Cs3RbPtTe [No. 26] | DD-r2SCANH with spin-orbit coupling | minimum direct energy gap less the fundamental gap with the dielectric-dependent hybrid DD-r²SCANH 0.00 eV
CsAg2VSeS3 [No. 40] | DD-r2SCANH with spin-orbit coupling | minimum direct energy gap less the fundamental gap with the dielectric-dependent hybrid DD-r²SCANH 0.20 eV
Bi2WO6 [Pca21] | DD-r2SCANH with spin-orbit coupling | minimum direct energy gap less the fundamental gap with the dielectric-dependent hybrid DD-r²SCANH 0.00 eV
RbNaTlGaF6 [No. 216] | DD-r2SCANH with spin-orbit coupling | minimum direct energy gap less the fundamental gap with the dielectric-dependent hybrid DD-r²SCANH 0.06 eV